Computed values

LDA (VWN) run on thallium monoselenide (TlSe) [I4/mcm, #140] (remark: doubtful) finished: density of states within about 0.4 eV of the Fermi energy = 0.255 states/eV per atom
GGA-PBEsol run on Co4GeSi3 [P21, #4] finished: density of states within about 0.4 eV of the Fermi energy = 0.642 states/eV per atom
WC run on Pb3HfNb2O9 [Cmmm, #65] finished: density of states within about 0.4 eV of the Fermi energy = 0.305 states/eV per atom
GGA-PBEsol run on SrMn2As2 [P-3m1, #164], spin-restricted finished: density of states within about 0.4 eV of the Fermi energy = 1.141 states/eV per atom
GGA-PBEsol run on MoGe2 [Pnma], +3.6% uniaxial strain along [100] finished: density of states within about 0.4 eV of the Fermi energy = 0.175 states/eV per atom, strain energy per atom = 14.88 meV per atom, uniaxial tensile stress (negative in compression) = 8.412 GPa
LAK run on Sc5NiSb3 [P63/mcm, #193] finished: density of states within about 0.4 eV of the Fermi energy = 0.844 states/eV per atom
GGA-PBE run on Ti8Al4CN3 [P2/m, #10], +3% biaxial strain parallel to (001), zero out-of-plane strain (remark: doubtful: the average over energy may be far from the value at the Fermi level itself, and can even change the other way) finished: density of states within about 0.4 eV of the Fermi energy = 0.473 states/eV per atom
PBE+D3(BJ) run on Mo3ReS8 [P-6m2, #187] finished: density of states within about 0.4 eV of the Fermi energy = 0.256 states/eV per atom, spin polarization near the Fermi level = 7.97 %, highest spin magnetic moment among all atomic sites = 0.180 Bohr magnetons
PBE+rVV10L run on Al2B4N3As3 [P3m1, #156], in the Al2B4N3P3 lattice (remark: doubtful) finished: density of states within about 0.4 eV of the Fermi energy = 0.300 states/eV per atom
GGA-PBE run on PtNi6 [C2/m, #12], spin-restricted (remark: doubtful) finished: density of states within about 0.4 eV of the Fermi energy = 2.105 states/eV per atom
revPBE run on WMo7N8 [P3m1, #156] finished: density of states within about 0.4 eV of the Fermi energy = 0.405 states/eV per atom
BLYP run on Ni8GeSi7 [Cm], +0.8% biaxial strain in the (001) plane finished: density of states within about 0.4 eV of the Fermi energy = 0.299 states/eV per atom
r2SCAN meta-GGA run on LaZn3Si2 [P6/mmm], started as P63/mcm finished: density of states within about 0.4 eV of the Fermi energy = 0.435 states/eV per atom, total energy with respect to the P6/mmm structure = 4.93 meV per atom
GGA-PBEsol run on PdNi7Si8 [Cm, #8], (001) biaxial strain, ε = -2% finished: density of states within about 0.4 eV of the Fermi energy = 0.293 states/eV per atom, strain energy per atom = 9.522 meV per atom, average in-plane normal stress (+ tensile, − compressive) = -6.214 GPa
SCAN run on W2Ta2Ge3Si5 [Pm] finished: density of states within about 0.4 eV of the Fermi energy = 0.243 states/eV per atom
GGA-PBEsol run on Ru3AuAlB7 [Pm], +2% biaxial strain in the (001) plane finished: density of states within about 0.4 eV of the Fermi energy = 0.297 states/eV per atom, average in-plane normal stress (+ tensile, − compressive) = 6.837 GPa
GGA-PBE run on In2GaAlO4 [P-31m, #162], (0001) biaxial strain, ε = -1.5% (remark: doubtful) finished: density of states within about 0.4 eV of the Fermi energy = 0.037 states/eV per atom
GGA-PBEsol run on BaCuF4 [Cmc21, #36] finished: density of states within about 0.4 eV of the Fermi energy = 0.325 states/eV per atom
GGA-PBE run on NaCdC12 [P6/mmm, #191] (remark: doubtful: it relaxed to a cell whose proportions differ from the given one's by over 8%) finished: density of states within about 0.4 eV of the Fermi energy = 0.154 states/eV per atom
GGA-PBE run on YInGaP3 [C2/m, #12] finished: density of states within about 0.4 eV of the Fermi energy = 0.366 states/eV per atom
LAK run on Nb5Pt3Si8 [Pm, #6] finished: density of states within about 0.4 eV of the Fermi energy = 0.400 states/eV per atom
rSCAN run on L10 CoPt [P4/mmm, #123], spin-restricted finished: density of states within about 0.4 eV of the Fermi energy = 1.983 states/eV per atom
DFT-LDA run on TaW3S4Se4 [P3m1] (remark: doubtful) finished: density of states within about 0.4 eV of the Fermi energy = 0.197 states/eV per atom
GGA-PBE run on Au2CuInSn4 [Pmn21, #31], at 0.5 GPa finished: density of states within about 0.4 eV of the Fermi energy = 0.412 states/eV per atom